First-principles data

NaTaS6 (Cc, No. 9)
functional: DFT-HSE06
computed least direct gap: 2.86 eV
computed band gap with spin-orbit coupling: 2.76 eV
computed least direct gap with spin-orbit coupling: 2.83 eV

CaMgMnO4F (C2/c, No. 15)
functional: DFT-HSE06
computed least direct gap: 3.59 eV

Bi3B6O14 (P1, No. 1)
functional: DFT-HSE06
computed least direct gap: 1.07 eV
computed band gap with spin-orbit coupling: 0.76 eV

Cs3RbTe2O8 (P-3m1, No. 164)
functional: DFT-HSE06
computed least direct gap: 4.94 eV
computed band gap with spin-orbit coupling: 4.93 eV
computed least direct gap with spin-orbit coupling: 4.93 eV

BaCu2(PO4)2·H2O (P212121, No. 19)
functional: r2SCAN+U
computed least direct gap: 2.34 eV

Rb2LiCdBr5 (Cmc21)
functional: r2SCAN+rVV10
computed least direct gap: 3.41 eV

BiAm3Sn4O14 (R-3m, No. 166)
functional: DFT-HSE06
computed least direct gap: 3.04 eV

C12H30O24Sm2 (P-1, No. 2)
functional: DFT-HSE06
remark: 4f levels left out
computed least direct gap: 4.63 eV

CdAl4As4Se (R3m, No. 160)
functional: GW (G0W0@r2SCAN)
computed least direct gap: 2.62 eV
quasiparticle weight at valence top: 0.78
quasiparticle weight at conduction bottom: 0.80
computed band gap with spin-orbit coupling: 2.53 eV
computed least direct gap with spin-orbit coupling: 2.53 eV

Cu3Fe(PO4)4 (Pm, No. 6)
functional: DFT-HSE06
computed least direct gap: 1.20 eV

KAgAuBr6 (P1, No. 1)
functional: DFT-HSE06
computed least direct gap: 1.48 eV
computed band gap with spin-orbit coupling: 1.03 eV

CsLaIn2Cl6 (R3)
functional: DFT-HSE06
computed least direct gap: 4.40 eV
computed band gap with spin-orbit coupling: 4.18 eV

CuPtCl6 (C2/m, No. 12)
functional: r2SCAN+rVV10
computed least direct gap: 0.17 eV
computed band gap with spin-orbit coupling: 0.15 eV

Co2NbS3 (P21/m, No. 11)
functional: DFT-HSE06
computed least direct gap: 0.28 eV

La2CuSnO6 (P21/m, No. 11)
functional: DFT-HSE06
computed least direct gap: 3.36 eV
computed band gap with spin-orbit coupling: 3.28 eV

BaB2S4 (Cc, No. 9)
functional: GW (G0W0@r2SCAN)
computed least direct gap: 4.48 eV
quasiparticle weight at valence top: 0.78
quasiparticle weight at conduction bottom: 0.81
computed band gap with spin-orbit coupling: 4.39 eV
computed least direct gap with spin-orbit coupling: 4.48 eV

CsYIn2Cl6 (R3, No. 146)
functional: DFT-HSE06
computed least direct gap: 4.45 eV
computed band gap with spin-orbit coupling: 4.20 eV

α-Ga2O3
functional: GW (G0W0@r2SCAN)
computed least direct gap: 5.49 eV
quasiparticle weight at valence top: 0.79
quasiparticle weight at conduction bottom: 0.85
computed band gap with spin-orbit coupling: 5.22 eV
computed least direct gap with spin-orbit coupling: 5.49 eV
experiment: smallest direct gap = 5.3 eV (α (corundum)), band gap = 5.1 eV (α, corundum)

C8H8N2O (P-1, No. 2)
functional: DFT-HSE06
computed least direct gap: 3.67 eV
computed band gap with spin-orbit coupling: 3.44 eV

VCl2F2 (P2/c)
functional: DFT-HSE06
computed least direct gap: 2.09 eV

CsTlMnBr4 (P21/m, No. 11)
functional: DFT-HSE06
computed least direct gap: 4.46 eV
computed band gap with spin-orbit coupling: 3.97 eV

BaTeF6 (P21/c, No. 14)
functional: DFT-r2SCAN
computed least direct gap: 5.72 eV
computed band gap with spin-orbit coupling: 5.56 eV

Sc(NH3)Br3 (P-1, No. 2)
functional: DFT-HSE06
computed least direct gap: 4.32 eV
computed band gap with spin-orbit coupling: 4.21 eV

ThSn2O6 (C2/m, No. 12)
functional: DFT-HSE06
computed least direct gap: 4.60 eV
computed band gap with spin-orbit coupling: 4.39 eV
computed least direct gap with spin-orbit coupling: 4.39 eV

C7H11LaN10O6 (I212121)
functional: DFT-HSE06
computed least direct gap: 4.70 eV
computed band gap with spin-orbit coupling: 4.70 eV

C13H22O2 (P21, No. 4)
functional: r2SCAN+rVV10
computed least direct gap: 4.99 eV

KTl(BH4)2 (R-3m)
functional: DFT-HSE06
computed least direct gap: 5.69 eV
computed band gap with spin-orbit coupling: 5.10 eV
computed least direct gap with spin-orbit coupling: 5.23 eV

Rb3LaPu2O9 (P3m1, No. 156)
functional: DFT-HSE06
computed least direct gap: 2.87 eV

NaLa2PtO6 (P21/c, No. 14)
functional: DFT-HSE06
computed least direct gap: 1.02 eV

InUCl5 (C2/c, No. 15)
functional: DFT-HSE06
computed least direct gap: 2.95 eV

K4AgBr6 (P4/mnc, No. 128)
functional: r2SCAN+rVV10
computed least direct gap: 0.16 eV

Al2Po3 (Imm2, No. 44)
functional: DFT-HSE06
computed least direct gap: 0.73 eV
computed band gap with spin-orbit coupling: 0.27 eV
computed least direct gap with spin-orbit coupling: 0.27 eV